Calculated properties

compound; symmetry; case; theory; result
orthorhombic AcAlN2; P2_12_12_1, no. 19; -; r²SCAN; bulk modulus 120 GPa
OsCu5AgBe3; P4mm; -; LDA; volume 10.7 Å³/atom
tetragonal NbMo2; I4/mmm, no. 139; spin-orbit: if heavy; r²SCAN; "phonon-limited resistivity at 300 K along the best direction in r2SCAN, with any correction for spin-orbit coupling 4.23 μΩ cm; ratio of the highest to the lowest resistivity by direction in r2SCAN, with any correction for spin-orbit coupling 1.21; phonon-limited resistivity at 77 K by Ziman's formula in r2SCAN, with any correction for spin-orbit coupling 0.48 μΩ cm; rise of the phonon-limited resistivity with temperature at 300 K in r2SCAN, with any correction for spin-orbit coupling 0.383 % per K; Drude lifetime of the electrons at 300 K in r2SCAN, with any correction for spin-orbit coupling 20.6 fs; plasma energy in r2SCAN, with any correction for spin-orbit coupling 7.27 eV"
rhombohedral ordered Ge0.5Si0.5As; R3m, no. 160; -; r²SCAN+rVV10; "hole mass in the heaviest direction 0.83 mₑ; holes' distance to the next band at their edge 0.97 eV; holes' least distance to the next band, among the states near their edge 0.88 eV; distance from the holes' edge to the other spin's 0.00 eV"